Simulation summary

When electron ionization of gaseous C3F8 with neutral loss of C2F5 to leave CF3⁺ and 2 free electrons (parent molecule: octafluoropropane) is calculated with ωB97M-V//ωB97X-D3(BJ), the thermochemical threshold energy at 0 K is 12.92 eV.

When the gas-phase ion-pair formation e⁻ + MoO2Cl2(py) → MoO2Cl(py)⁺ + Cl⁻ + e⁻ (py: pyridine) is calculated with r2SCAN-D4//ωB97X-D3(BJ) (remark: not checked against measurements), the thermochemical threshold energy at 0 K is 6.66 eV.

When the reaction MoH2F(g) + e⁻ → MoH2⁻(g) + F(g) is calculated with r2SCAN-D4//ωB97X-D3(BJ) (remark: not checked against measurements), the thermochemical threshold energy at 0 K is 4.28 eV.

We ran PBE0-D3(BJ)//ωB97X-D3(BJ) on ion-pair production in the gas phase (e + AsO2F → AsO2⁺ + F⁻ + e) (remark: not checked against measurements) and found that its thermochemical threshold energy at 0 K is 11.20 eV.

When the gas-phase dissociative ionization e⁻ + MgCl → Mg + Cl⁺ + 2 e⁻ is calculated with CCSD(T)//ωB97X-D3(BJ) (remark: not checked against measurements), the thermochemical threshold energy at 0 K is 16.10 eV.

When the gas-phase dissociative ionization e⁻ + CuCp(PMe3) → Cu(PMe3) + Cp⁺ + 2 e⁻ is calculated with PBE0-D3(BJ)//ωB97X-D3(BJ) (remark: not checked against measurements), the thermochemical threshold energy at 0 K is 11.82 eV.

When the electron-induced heterolysis Co(NH2)2 → Co(NH2)⁺ + NH2⁻ in the gas phase is calculated with PBE0-D3(BJ)//ωB97X-D3(BJ) (remark: not checked against measurements), the thermochemical threshold energy at 0 K is 10.18 eV.

When the gas-phase EI fragmentation pathway ZrF4(AsH3) + e⁻ → [ZrF4]⁺ + AsH3 + 2e⁻ is calculated with PBE0-D3(BJ)//ωB97X-D3(BJ) (remark: not checked against measurements), the thermochemical threshold energy at 0 K is 13.93 eV.